Simulation summary

Ga3O7P (space group R3m), Li interstitial (Li_i) / r2SCAN with HSE06 band edges / trap level E_t − E_v (1+/0): 5.37 eV / trap depth E_c − E_t (1+/0): 0.06 eV
β-N4Si3 (space group P63/m), Mg-Mg pair (Mg_Si–Mg_Si) / HSE06 / trap level E_t − E_v (2-/3-): 2.32 eV / trap depth E_c − E_t (2-/3-): 3.46 eV